Computed values

[DFT (r2SCAN)] trigonal CuBe2 in No. 164: volume per atom = 9.1 A^3/atom
[r2SCAN+U+rVV10] orthorhombic Sr3Co2O5Br2 in No. 64: shear modulus = 36 GPa, elastic modulus = 89 GPa